DFT results

Calculations on a (11-20)-oriented surface of Pb2 S2 Se1 Sn1 in P-3m1 (8.4-Å-thick slab) with BEEF-vdW yield a conduction band minimum below the vacuum level of 3.61 eV.
Calculations on Al1 C2 Si1 Ti4 in P-6m2 with r²SCAN yield a near-Fermi-level density of states (DOS, window half-width ≈ 0.4 eV) of 0.377 states/eV per atom.
With HSE, we obtain for a Ti-on-Sc substitution (TiSc) in N4 Sc2 Zr3 in P-3m1 (1/8 substitution) (remark: doubtful) a total magnetization of the cell of 0.960 μB.
Calculations on a neutral Zn vacancy (VZn) in La3 O1 Zn1 in Imma (30-atom supercell, referenced to the pure elements) with r²SCAN yield an energy of formation of 1.69 eV.
Calculations on a neutral Zn vacancy (VZn) in Ga1 In1 Sr1 Zn2 in I4mm (25-atom simulation cell) with r²SCAN+SOC yield a near-Fermi-level density of states (DOS, window half-width ≈ 0.4 eV) of 0.386 states/eV per atom.
Calculations on a neutral P vacancy (VP) (3-fold site) in Al3 B1 N2 P2 in P3m1 (32-atom supercell, referenced to the pure elements) with r²SCAN yield an energy of formation of 4.39 eV.
With GGA-PBEsol, we obtain for Ga1 O2 Sb1 Se1 in P4mm a C44 of 2.67 GPa and a Poisson's ratio (Voigt–Reuss–Hill average) of 0.401.
Calculations on a Te-on-S substitution (TeS) in 2H-stannic sulfide in P-3m1 (1/18 substitution) with rev-vdW-DF2 yield a substitutional energy of 0.90 eV.
Calculations on a neutral Ni-on-N antisite defect (NiN) in La2 N2 Ni1 in I4/mmm (25-atom simulation cell) with GGA-PBEsol yield a near-Fermi-level density of states (DOS, window half-width ≈ 0.4 eV) of 0.391 states/eV per atom.
With r²SCAN, we obtain for Mn1 V10 in C2/m a shortest interatomic distance d_min of 2.488 Å.
With LDA, we obtain for GeSi3 in Pmmn an enthalpy of formation of 0.01 eV/atom.
Calculations on a Ta-on-Ru substitution (TaRu) in ruthenium diselenide in C2/m (1/12 substitution) with r²SCAN yield a theoretical maximum gap around the Fermi energy of 0.236 eV and a theoretical highest occupied to lowest unoccupied eigenvalue gap of 0.000 eV. In the lab, undoped RuSe2 (Pa-3) shows a band gap of 0.9 eV.